When MgO3Si (enstatite, Pbca) is measured, the thermal conductivity is 4.47 W/(m K) (293 K) and the thermal conductivity is 4.34 W/(m K) (293 K). Within DFT-HSE06, protoenstatite (MgO3Si) is found to have a κ_lat (a axis, 300 K, HSE06 BTE) of 2.97 W/(m·K), a bb component of the lattice thermal conductivity tensor at 300 K (BTE with HSE06 force constants) of 3.13 W/(m·K), a κL,c (300 K, BTE, HSE06) of 7.52 W/(m·K), a phonon mean free path at 50% cumulative lattice thermal conductivity at 300 K (BTE, HSE06) of 8.1 nm, a HSE06-BTE average κ_lat at 300 K with no isotope scattering of 4.64 W/(m·K) and a Γ_4ph/Γ_total of heat-carrying modes (300 K, BTE, HSE06) of 10.3 %.

The (111) face of Ga10NiY3 (#47) (spin-unpolarized) was studied in DFT-r2SCAN, where its surface energy per unit area equals 1.18 J/m^2.